First-principles data

CSn₇ in Pmm2; MS0; mean density of states in a window of roughly ±0.2 eV centred on E_F: 0.198 states/eV per atom
RhSi₂V₅ in P4̄m2; PBEsol; ΔH_f: -0.6 eV per atom
As₄CdGe₂Mn in I4̄; LDA; total magnetic moment per atom: 0.6 μ_B/atom
AsB₂In₂P₃ in P3m1; r2SCAN; atomic volume: 18 A^3/atom
Ge₃PbSiSn in Cm, Cm chemical order, 71% hetero-pairs; PBEsol (remark: doubtful: it relaxed to a cell whose proportions differ from the given one's by over 8%); mean density of states in a window of roughly ±0.4 eV centred on E_F: 0.099 states/eV per atom
GaIn₃Sb₄ in I4̄2m, uniaxial strain ∥ [110]: +2%; r2SCAN; atomic volume: 34 A^3/atom
Ge₂V in Fddd; PBEsol+DMFT; largest long-lived d-shell local moment in the paramagnetic state: 0.356 μ_B; maximum equal-time d-shell moment: 1.922 μ_B; quasiparticle mass renormalization: 1.322
CoFe₂Ni₃ in P2/m; optB88-vdW+SOC; total magnetic moment per atom: 1.5 μ_B/atom
Al₃NiTi in P3m1; EAM (force field); atomic volume: 17 A^3/atom
Hg2Cd4S3Se3 in P3m1; SCAN0; calculated direct band gap: 1.731 eV
Ag₃Ir₂Sc₃ in P6̄2m; PBEsol; ΔH_f: -0.5 eV per atom
Au₆La₂Tl in P3̄m1, in the La₂Au₆Al lattice; PBEsol; mean density of states in a window of roughly ±0.2 eV centred on E_F: 0.434 states/eV per atom
Ca₃NSb₂Sc in Immm; MACE-MPA-0 (machine-learned potential); bulk modulus B: 53 GPa
CoRh₂ in C2/m; PBEsol; ΔH_f: 0.1 eV per atom
CaPt₆Ti in P4/mmm; PBEsol; mean density of states in a window of roughly ±0.2 eV centred on E_F: 0.684 states/eV per atom
Co₉GaSc₂ in P4/mmm; HISS; total magnetic moment per atom: 1.2 μ_B/atom